Computed values

| compound | symmetry | system | functional | result |
|---|---|---|---|---|
| Ti5Rh6In | P2/m | - | r2SCAN+rVV10 | computed energy gap 0.0 eV |
| Ta4Ir | I4/m, #87 | (310) surface | DFT (r2SCAN) | specific surface energy 2.7 J m⁻² |